1. the reaction cyclo[CH(SiCl)CHCHCHCH]* → cyclo[CH(Si)CHCHCHCH]* + Cl* on Si-terminated CoSi2(111): r²SCAN+rVV10//rev-vdW-DF2 (remark: the same calculation in rev-vdW-DF2 missed its lab check) activation energy (E_a) relative to the adsorbed reactant state 0.88 eV